| crystal | space group | theory | net magnetization [Bohr magnetons per atom] |
|---|---|---|---|
| Co<sub>2</sub>Cu<sub>3</sub>Al<sub>4</sub> | No. 47 | mBEEF | 0.42 |